DFT results

## Lu2Hf4O11 [No. 12]
DFT-r2SCAN results
net spin moment: 0.00 μ_B/atom

## MnTiO4 [No. 31]
r2SCAN+U results
net spin moment: 0.00 μ_B/atom